DFT results

TlAuO in Fmmm, No. 69 was studied in rev-vdW-DF2, where its ρ_calc equals 10.59 g/cm³, its formation energy with respect to competing phases equals 119 meV per atom and its density of states at the Fermi level equals 0.05 per eV per atom.
Within r²SCAN, La2MoO6 in I-42m, No. 121 is found to have a formation energy of -3.10 eV atom⁻¹.
Within HSE06, orthorhombic LaCrO3 is found to have a calculated min. direct gap of 4.44 eV, a ρ_calc of 6.79 g/cm³ and a formation energy with respect to competing phases of -108 meV per atom. In the lab, it shows an optical gap of 3.4 eV (orthorhombic, optical measurement) and a density of 6.74 g/cm³ (perovskite).
Within r²SCAN, TiGa in I41/amd is found to have a formation energy of -0.49 eV atom⁻¹.